hexagonal Mg₃NiRu₂Sn₃ [P6̄2m, no. 189] by r²SCAN → reflectivity at 450 nm 40 %, reflectivity at 550 nm 40 %, reflectivity at 633 nm 47 %, reflectivity at 650 nm 47 %
tetragonal Ba₂LaAu [P4mm, no. 99] by r²SCAN → reflectivity at 450 nm 45 %, reflectivity at 550 nm 56 %, reflectivity at 633 nm 55 %, reflectivity at 650 nm 55 %
monoclinic Hf₂AlGe [P2₁/m, no. 11] by r²SCAN → reflectivity at 450 nm 46 %, reflectivity at 550 nm 48 %, reflectivity at 633 nm 47 %, reflectivity at 650 nm 47 %
tetragonal Pd₅SnSb [P4/mmm, no. 123] by r²SCAN → reflectivity at 450 nm 53 %, reflectivity at 550 nm 64 %, reflectivity at 633 nm 69 %, reflectivity at 650 nm 69 %